DFT results

Compound	Space group	Case	Method	dNN(N) at the dislocation core [Å]	net charge of N at the dislocation core from Löwdin population analysis [e]	Distance of the lowest-energy site from the dislocation core centre [Å]	Excess Voronoi cell volume at its preferred segregation site in the solute-free core [%]
iridium	#225	N interstitial at the 60° 1/2⟨110⟩ dislocation, dislocation with b = 1/2⟨110⟩ lying along ⟨110⟩ in the (111) slip plane, defect–image distance 8.1 Å along the line	PBEsol	1.94	-0.59	3.5	5.3